Computed values

a collision-limit estimate on ωB97M(2)//PBE0-D3(BJ) with Lindemann falloff gives the gas-phase reaction cyclo[CH(CH3)CH2CH2CH2CH2] → cyclo[CH2CH2CH2CH2CH] + CH3 (remark: not checked against measurements) a log10 of an upper bound on the rate constant in s⁻¹ (300 °C, in 100 Pa of N2) of -14.3.